Simulation summary

- BaSr11Fe8O24 (space group C2/m), interstitial O: r²SCAN+U volume that one added O atom takes up -0.2 Å³, change of the cell's net moment with one O atom added 0.79 μB, size of the change of volume on adding one O atom 0.2 Å³
- La<sub>10</sub>Ru<sub>7</sub>Rh<sub>3</sub>Si<sub>10</sub> (space group P-4m2): a learned potential, on slabs that it relaxed and DFT didn't mean surface energy of the equilibrium shape, from slabs that a learned potential relaxed and DFT didn't 1.16 J/m², share of the equilibrium shape on its main form of face, from slabs that a learned potential relaxed and DFT didn't 50 %, flatness of the equilibrium shape, from slabs that a learned potential relaxed and DFT didn't 2.33, elongation of the equilibrium shape, from slabs that a learned potential relaxed and DFT didn't 1, sphericity of the equilibrium shape, from slabs that a learned potential relaxed and DFT didn't 0.82